When bulk ZnSe (F-43m) in which 3.12% of the selenium sites are occupied by bromine (impurity density 6.9×10²⁰ cm⁻³) (non-SOC calculation, ordered array of neutral impurities, host at its undoped r2SCAN lattice constants) is calculated with r2SCAN meta-GGA (remark: not checked against measurements), the no. of mobile electrons per dopant atom is 1. We ran r2SCAN meta-GGA on an O atom (bonded to 2 Ga and 1 Zn at 1.83 to 1.99 Å) in amorphous Ga-Zn-O with Ga:Zn = 1:1 (pristine, quenched model 4) (remark: such values missed their lab check; a learned potential made the glass; the sign means little, as η is near 1) and found that its ¹⁷O quadrupole coupling constant (C_Q) is -4.78 MHz and its quadrupolar asymmetry parameter ηQ is 0.98. We ran r²SCAN+rVV10 on t-phase HfO₂ (P42/nmc) doped with 6.25% Sc (cation-site basis) and 3.12% H (anion-site basis) (fully relaxed, single Hf₃₀Sc₂O₆₂H₂ SQS) and found that its crystal volume per cation-sublattice site is 32.90 Å3. When a substitutional vanadium impurity at the Si site in disilicon dinitride oxide (space group Cmc2₁) (charge 0, spin 1/2, about C1 symmetry, nucleus: O with 1 Si at 1.62 Å and 1 V at 1.75 Å, 1.75 Å from the atom with the most spin) is calculated with HSE06 hybrid DFT, the oxygen-17 hyperfine interaction tensor eigenvalue closest to zero is -1.18 MHz, the ¹⁷O principal hyperfine coupling constant (middle by magnitude) is 6.77 MHz, the ¹⁷O principal hyperfine coupling constant (largest in magnitude) is 11.4 MHz and the core-polarisation term of the isotropic ¹⁷O HFCC is -0.59 MHz. When the W interstitial (Wᵢ) in 2H-molybdenum(IV) telluride (space group P6₃/mmc) is calculated with G₀W₀@r²SCAN + r²SCAN+rVV10 relaxation energies (remark: a lower state may be missing; spin-orbit coupling matters here, and is left out; less sure for a partly filled d or f shell; a charge may not be stable; not converged with the cell's size; not checked against measurements), the ε(+/2+) − Ev is 0.07 eV. When Sc at the symmetric Σ17 [001] tilt grain boundary with (530) boundary plane in bcc Mo (0.87 nm² per solute atom) is calculated with DFT (PBEsol) (remark: only its sign in r2SCAN was checked against measurements), the Rice-Wang change in work of separation per solute atom, solute left in its as-cleaved position (negative if embrittling) is -0.53 eV. We ran r2SCAN meta-GGA on one H atom captured by the Ta monovacancy in TiTaN₂ (titanium tantalum nitride) (space group I4₁/amd) (H coordinated to 1 N, one Ti atom shifted from its own site onto the Ta sublattice) (remark: the real crystal is probably full of vacancies, unlike this ideal one) and found that its Bader charge on H is 0.46 e and its QTAIM atomic basin volume of H is 2.2 Å3. We ran DD-RSH-CAM on a substitutional Si impurity at the P site (SiP) in InAl₃P₄ (indium aluminum phosphide) (space group P4̄3m) (ordered alloy) (remark: this method missed its lab check) and found that its highest stable defect charge state is 1 e and its q_min (lowest stable charge state) is -1 e. We ran rev-vdW-DF2 on the band of the umbrella of CH3 bonded to Si (3 modes per cell) at the reacting site after the step SiMe3(NMe2) → SiMe3* + NMe2* on bare β-Ga2O3(010) (1.4 nm² cell) (remark: not checked against measurements; the product may have lower forms) and found that its infrared band strength per cell for out-of-plane polarisation is 13 km/mol. When the gas-phase conversion of NbBr₅ to Nb(SiHCl₂)Br₄ via silylation by SiH₂Cl₂ with release of HBr is calculated with transition-state theory with Eckart tunneling on ωB97M-V//ωB97X-D3(BJ) (remark: not checked against measurements), the log₁₀[k∞(100 °C)/(cm³ molec⁻¹ s⁻¹)] is -32.2, the log₁₀[k∞(200 °C)/(cm³ molec⁻¹ s⁻¹)] is -28.6, the log₁₀[k∞(300 °C)/(cm³ molec⁻¹ s⁻¹)] is -26.2 and the log₁₀[k∞(400 °C)/(cm³ molec⁻¹ s⁻¹)] is -24.5. We ran HSE06 ΔSCF on r²SCAN+rVV10 geometries on an N atom (in a molecule with no bond to the surface; bonded to H, N and C; accepting an H bond from O) of intact adsorbed tBuNHNH2 on hydroxylated α-cristobalite SiO₂(101) (single silanols, 4.9 OH/nm²) (coverage 0.61 × 10¹⁴ cm⁻²) (remark: not checked against measurements) and found that its core-level N 1s binding-energy shift (relative to N bonded to H, N and C in gaseous tBuNHNH2) is 0.93 eV. When Re on Os's site in OsAl (space group Pm-3m) is calculated with r2SCAN meta-GGA, the Bader charge on Re is -1.54 e, the local magnetic moment on Re is 0 μB, the defect relaxation volume is 1.3 Å3, the nearest Re–Al separation is 2.65 angstrom and the nearest Re–Os separation is 2.94 angstrom. When interstitial H near the a-Al₂O₃/a-SiO₂ interface (d = 1.5 Å from interface 1 into a-Al₂O₃, bonding: 1 O (q = +1), 2 Al (q = -1), EF = VBM of a-Al₂O₃, reference: molecular H₂) is calculated with r2SCAN meta-GGA (remark: one site in one model; the H stays a proton, with its electrons on the stack's own atoms; not checked against measurements), the ΔHf (q = 0) is 2.19 eV. We ran PBEsol ΔSCF on r²SCAN+rVV10 geometries on a C atom (bonded to 3 H and Al; C-Al 1.98 Å; one of 2 alike) of intact adsorbed Al2Me6 on hydroxylated α-Al2O3(0001), with 15.3 bridging OH per nm² (coverage 0.73 per nm²) (remark: not checked against measurements; partly dissociated, with a bond stretched by over 18%) and found that its core-level C 1s binding-energy shift (relative to C bonded to 3 H and Al in gaseous Al2Me6) is -1.55 eV. We ran PBEsol at r²SCAN's lattice on the H interstitial neighboring a substitutional Mg impurity at the Ga site (Hᵢ–Mg_Ga) in ZB gallium monoarsenide (charge 0, Cs symmetry, local vibrational mode: the highest of 5, mainly a stretch of As-H) (remark: the cell may be too small; rough, as the stretch pulls hard on its neighbours) and found that its vibrational wavenumber in the harmonic approximation using a cell with 64 sites and a single k point is 1903 cm⁻¹. When the transition state in the aqueous oxidation of the Si-H bond of Si(OSiH3)2(SiH3)-H (a cluster model of silicon's native oxide) by H2O2 with HCl (3 further explicit waters, etchant at 1 mol/L, its parts already together, one-step oxidation; at this point: Si-O forms, H-O forms, Si-H breaks, O-O breaks and 2 H transfers) is calculated with ωB97M-V/SMD//B3LYP-D4, the WBI(Si–H_leaving) is 0.63, the intrinsic atomic orbital (IAO) charge on the Si center is 1.28 e, the charge of the departing H atom in the intrinsic atomic orbital basis is -0.14 e and the Si-O Wiberg bond order (forming bond) is 0.48.